Calculated properties

| Compound | System | Theory | Remark | Initial-state ΔBE(C 1s) due to the defect (avg. of 5 atoms, higher ΔBE of 2 site types 3.1 Å from defect center) [eV] | Initial-state contribution to the defect-induced Si 2p binding-energy shift of an atom 3.5 Å from the defect's center [eV] | Initial-state contribution to the defect-induced O 1s binding-energy shift of an atom 3.5 Å from the defect's center [eV] | Initial-state contribution to the defect-induced Si 2p binding-energy shift of an atom 3.6 Å from the defect's center [eV] |
|---|---|---|---|---|---|---|---|
| SiO2 on the polar faces of 4H-SiC (model 4) | C dangling bond (backed by three Si) (charge -1; 0.8 Å into the 4H-SiC from the interface at the C face (000-1) of 4H-SiC; nearest its centre are C at 0.0 Å, Si at 1.8 Å and Si at 1.8 Å) in a stack | PBEsol on HSE06 geometries | atoms' shifts narrowly missed their lab check; one small model of the interface | -0.51 | -0.48 | -0.47 | -0.43 |